compound  space group  case  theory  remark  result
Li2TaNbO6 (lithium tantalum niobium oxide)  R3  biaxially strained by +2.25% in the (10-10) plane, cell otherwise fixed  RPBE  doubtful  hole mass (harmonic mean over directions) 2.124 m_e
GaSnTe2 (gallium tin telluride)  P4/mmm  -  LDA  -  density of states within about 0.2 eV of the Fermi level 0.551 states/eV per atom; mean Fermi velocity 5.629 10⁵ m/s
4H-GeC  -  biaxially strained by +2% in the (0001) plane, cell otherwise fixed  PBEsol  -  electron effective mass 0.37 electron masses
C1 N2 Nb1 Ta2  Amm2  -  PBE  -  formation energy -0.88 eV per atom
Na4 O8 S1 Se1  F222  -  r2SCAN  doubtful  hole mass (harmonic mean over directions) 5.096 m_e
ordered Si0.5Ge0.5  Imm2  -  HSE06  -  theoretical smallest direct gap 1.796 eV
Ba2RuSnO6 (barium ruthenium tin oxide)  P4/mmm  -  PBE  doubtful: it includes the strain energy of another functional's geometry  formation energy -1.99 eV per atom
ordered Sn0.5Ge0.5F4  C2/m  under uniaxial strain of -1% in the [010] direction  PBE+D3(BJ)  -  volume 13.2 Å³ per atom
B3 Ga1 N3 P1  Cm  -  MACE-MPA-0+D3(BJ) (machine-learned potential)  -  bulk modulus 83 GPa
ordered Ge0.125Si0.875  Pm  +1.5% [010]/[100] shear strain  PET-OMat-S (machine-learned potential)  -  lowest optical phonon at the zone centre (negative if imaginary) 87.84 cm⁻¹
TaNbV2O10  P4  +1.6% uniaxial strain along [001]  PBEsol  -  volume 13.3 Å³ per atom
Hf1 N4 Si2  Pm  under uniaxial strain of -3% in the [010] direction  LDA  -  energy relative to the unstrained cell 12.27 meV/atom; uniaxial stress, positive in tension -11.24 GPa